Crystal	System	Method	Remark	Result
gas-phase dissociation FSO3H⁻ (in loosely held pieces) → SO2F + OH⁻	parent molecule: fluorosulfonic acid	ωB97M-V//ωB97X-D3(BJ)	not checked against measurements	dissociation energy at 0 K 4.30 eV
amorphous SiO2 with 4.1×10¹⁴ OH/cm²	reaction O-H* + RuCpEt(CO)2 → O-RuEt(CO)2* + CpH (RuCpEt(CO)2 = dicarbonyl(cyclopentadienyl)(ethyl)ruthenium) at a full inhibitor layer of (dimethylamino)trimethylsilane (bound by SiMe3(NMe2) + H* → SiC3H9* + C2H7N; 2.8 per nm²), simulation cell cross-section 1.45 nm²	ωB97M-V//r2SCAN+rVV10	not checked against measurements; one patch of a glass that a learned potential made; the separated products may be too high; the slab has a lower form	ΔEr for non-interacting reactants going to non-interacting products 2.69 eV
a free-standing (211) film of 2 cation layers cut from antipolar orthorhombic (Pbca) ZrO2	indexed on a 10.1 × 5.3 × 5.1 Å cell, bare	r2SCAN+rVV10	not checked against measurements; it may have no barrier to the lower form; only metastable	σ_surf along the 7.32 Å cell vector (tension-positive convention) 3.71 N/m; surface stress perpendicular to the 7.32 Å cell edge (tensile positive) 3.52 N/m; absolute shear surface stress along the 7.32 Å lattice vector 0.20 N/m
O vacancy in amorphous In–Ga–Zn–O with a cation ratio In:Ga:Zn of 2:1:2	number of atoms: 161, sample index: 3	DD-PBE0	a learned potential made the glass; not checked against measurements	(+2/0) charge transition level below the conduction band minimum, between the most stable site of each charge state 0.14 eV
anatase TiO2 with 1 Ge for Ti in 16 formula units	stress-free, space group P-4m2, the ideal anatase cell's axes a ≤ b, single domain at 0 K and fixed strain	LDA	the same calculation in r2SCAN+rVV10 missed its lab check	mean static dielectric constant ε0 39.1; total (electronic + ionic) dielectric constant along a 45.9; b-axis static k value 45.9; static εr along c 25.5
non-crystalline Si3N4 with 4.3 surface NH2 and 4.3 surface NH per square nanometer	reaction [C2F3O2]* + MoCl5 → Cl* + [C2F3O2]MoCl4 at a full inhibitor layer of CF3COOH (bound by CF3COOH + NH2* → C2O2F3* + NH3; 3.4 per nm²), less one molecule per cell,, 1.16 nm² supercell, gas pressure 10 Pa	transition-state theory on rev-vdW-DF2//r2SCAN+rVV10	not checked against measurements; its edge-sharing tetrahedra may be unusually reactive; one patch of a glass that a learned potential made; the slab has a lower form; with estimated vibrations	base-10 logarithm of the per-site net rate in s⁻¹ at 250 °C, assuming no competing reactions -15.0; base-10 logarithm of the per-site net rate in s⁻¹ at 400 °C, assuming no competing reactions -11.9; base-10 logarithm of the per-site net rate in s⁻¹ at 550 °C, assuming no competing reactions -9.9
gaseous BN	name: boron mononitride	B2GP-PLYP-D3(BJ)//ωB97X-D3(BJ)	-	adiabatic ionization energy (AIE) 11.23 eV; electron affinity (adiabatic) 3.03 eV
sapphire (Al2O3)	C_Al–N_O center, charge state -2, C1 symmetry	PBEsol at r2SCAN's lattice	-	d(C–N) at the defect 1.235 Å
tetragonal (P42/nmc) Hf0.5Zr0.5O2 with Lu on 6.25% of the cation sites and Ta on 6.25% of the cation sites	stress-free, one quasi-random Hf14Zr14Lu2Ta2O64 cell	LDA	not checked against measurements	mean high-frequency relative permittivity 5.41
wurtzite AlN with 2.08% Hf on the cation sublattice and 2.08% C on the anion sublattice	zero stress, one Al47HfCN47 special quasirandom structure (SQS)	r2SCAN	not checked against measurements	a-axis lattice parameter 3.125 Å; c 4.973 Å
amorphous InGaZnO4 of low density (5.53 g/cm³)	O atom (neighbours Ga at 1.87 Å (which has 3 O), Ga at 1.89 Å (4 O), In at 2.06 Å (6 O); 2.97 Å from the defect) at an O vacancy (charge +1; the missing O was bonded to 3 In and 1 Ga; nearest metals Ga at 1.8 Å, In at 2.3 Å, In at 2.5 Å, In at 2.7 Å and Ga at 3.3 Å)	LAK on r2SCAN geometries	not checked against measurements; a learned potential made the glass; this form is never the stable one in HSE06	¹⁷O Fermi contact term -34.6 MHz; smallest-magnitude principal value of the ¹⁷O hyperfine tensor -24.4 MHz; ¹⁷O hyperfine tensor eigenvalue of second-largest magnitude -24.8 MHz; principal value of A(¹⁷O) with the largest magnitude -54.7 MHz
diffusion of oxygen in bulk rhodium	-	r2SCAN	this method missed its lab check	migration barrier of the interstitial O 1.53 eV
gas-phase ligand exchange Ir(EtCp)(cod) + Al(CH3)3 → Ir(CH3)(cod) + Al(EtCp)(CH3)2	cod: 1,5-cyclooctadiene	PBE0-D3(BJ)//ωB97X-D3(BJ)	not checked against measurements	heat of reaction ΔH at 298 K 174.4 kJ mol⁻¹
borophosphosilicate glass with three B and two P to 14 Si (modelled as Si28B6P4O75)	one HF molecule, at one cell's bottleneck, in a ring of 9 Si, 2 B, 2 P and 13 O atoms, centred 2.33 Å from the nearest atom of the undisturbed glass, closest contact H to O 1.65 Å	r2SCAN on r2SCAN+rVV10 geometries	not checked against measurements; the glass is a bond-switching model; for the intact gas, which may also react with the glass	activation energy of permeability (peak of the lowest-barrier path across the glass, gas-phase reference) -0.06 eV; energy barrier for diffusion along the easiest path through the glass (highest point minus lowest-energy site) 0.70 eV
isolated neutral He–Se atom pair	energies in the center-of-mass system, classical scattering by the repulsive branch of the lowest state identified	scalar-relativistic LDA	not checked against measurements	σMT(E = 100 eV) 1.35 Å²; σMT(E = 300 eV) 0.673 Å²; σMT(E = 1000 eV) 0.252 Å²; σMT(E = 3000 eV) 0.0912 Å²
Si interstitial impurity inside a free-standing trigonal-prismatic (2H) MoSe2 monolayer	-	rev-vdW-DF2	the same atoms are lower as another defect; not checked against measurements	formation energy when neutral (from diamond-structure Si) 3.22 eV